Computed values

compound	case	theory	remark	result
Al/Ru-terminated RuAl(110) with adsorbed CH3OH	-	r2SCAN+rVV10//rev-vdW-DF2	the same calculation in rev-vdW-DF2 missed its lab check; the slab's lower magnetic state isn't used	adsorption energy, with more negative values meaning stronger binding -0.82 eV; ΔEf (vs. CH4(g), H2O(g), H2(g)) 0.46 eV
amorphous In-Ga-Zn-O (In:Ga:Zn = 1:1:2)	Zn atom (bonded to 3 O and 1 H; to 4 O without the defect; 1.73 Å from the defect) at an O vacancy holding one H (charge -1; as H on metal; the missing O was bonded to 2 In and 2 Zn; nearest metals Zn at 1.7 Å, Zn at 2.0 Å, In at 2.1 Å, In at 2.1 Å and In at 3.1 Å)	HSE06 on r2SCAN geometries	such values missed their lab check; a learned potential made the glass; it may ionize in a larger cell; metals trap two of the electrons, and in HSE06 such forms are almost never as stable as charge +1	QCC C_Q for Zn-67 -23.6 MHz